DFT results

Calculations on a free pair of neutral aluminum and xenon atoms (lowest electronic state found, unrestricted calculation) with scalar-relativistic r²SCAN yield a ⟨S²⟩(R = 1.2 Å) of 0.79, a ⟨S²⟩(R = 1.3 Å) of 0.78, a ⟨S²⟩(R = 1.4 Å) of 0.78, a ⟨S²⟩(R = 1.5 Å) of 0.77, a ⟨S²⟩(R = 1.6 Å) of 0.77 and a ⟨S²⟩(R = 1.8 Å) of 0.77.
With B2GP-PLYP-D3(BJ)//ωB97X-D3(BJ), we obtain for the gas-phase dissociative ionization e⁻ + MoO(OMe)2 → MoO(OMe)⁺ + OCH3 + 2 e⁻ (remark: not checked against measurements; a ground state's spin is unsure) a reaction threshold energy from thermochemistry at 0 K of 11.59 eV.